First-principles data

With r2SCAN, we obtain for VCoAs [P-62m] a ΔE_f of -0.42 eV atom⁻¹.
With r2SCAN, we obtain for PdPt10In6 [C2/m] a ΔE_f of -0.49 eV atom⁻¹.
Calculations on Ac2SF4 [R-3m] with r2SCAN yield a ΔE_f of -4.13 eV atom⁻¹.
With r2SCAN, we obtain for Zr4P3S [R-3m] a ΔE_f of -1.55 eV atom⁻¹.
Calculations on Y4RuSe3 [Cmmm] with r2SCAN yield a ΔE_f of -1.58 eV atom⁻¹.
Calculations on Hf4CoNiAs2 [Pm] with r2SCAN yield a ΔE_f of -0.81 eV atom⁻¹.
With r2SCAN+rVV10, we obtain for Sr3Sn2As4 [C2/c] a ΔE_f of -0.96 eV atom⁻¹.
Calculations on NaBBr3 [P21/c] with r2SCAN+rVV10 yield a ΔE_f of -1.00 eV atom⁻¹.
With r2SCAN, we obtain for Rh2Pd3Pt2 [P-1] a ΔE_f of 0.01 eV atom⁻¹.
With r2SCAN, we obtain for V4Cr3 [Cm] a ΔE_f of 0.04 eV atom⁻¹.
Calculations on La3Ni13B2 [P6/mmm] with r2SCAN yield a ΔE_f of -0.33 eV atom⁻¹.
Calculations on ZrTaSi [I4/mmm] with r2SCAN yield a ΔE_f of -0.76 eV atom⁻¹.
Calculations on ZrNiAuAl [P-3m1] with r2SCAN yield a ΔE_f of -0.64 eV atom⁻¹.
Calculations on BaEuAg2S2F2 [P4mm] with r2SCAN yield a ΔE_f of -2.23 eV atom⁻¹.
Calculations on Ra2Eu(BO3)2 [C2/m] with r2SCAN yield a ΔE_f of -2.97 eV atom⁻¹.
Calculations on CsCu5Se3 [Pmma] with r2SCAN yield a ΔE_f of -0.42 eV atom⁻¹.